When Si2H6 adsorbed on bare monoclinic HfO2(-111) (coverage 0.76 per nm², intact) is calculated with r2SCAN+rVV10 (remark: at best metastable, as a reacted form is lower in r2SCAN+rVV10), the minimum H-Hf distance between adsorbate H and surface Hf is 2.06 Å, the minimum Si-O distance between adsorbate Si and surface O is 1.72 Å, the largest change in Si-H bond length on adsorption is 0.162 Å and the maximum change in Si–Si bond length upon adsorption is 0.061 Å.